DFT-r2SCAN predicts that Si substituting for Ti at the coincidence interface of C54 TiSi2(001) with N-terminated wurtzite AlN(000-1) (substituting on the most compressed Ti site, one antisite atom per 0.79 nm², matched at 4:9 surface cells, rotated by 0.1°, AlN strained by 2.5% and 1.9%, with a the shortest axis and c the longest) (remark: not checked against measurements; an idealized interface, with no sites tried inside the AlN) has a segregation energy from a substitutional site in bulk TiSi2 (negative if bound) of -2.92 eV.